First-principles data

Within DFT (PBEsol), a lone Co adatom on two epitaxial Ti monolayers strained to the in-plane lattice of the underlying Ta(110) (remark: functionals disagree on its spin; the added element's arrangement is assumed) is found to have a ΔEex (exchange with a surface atom) of -0.466 eV.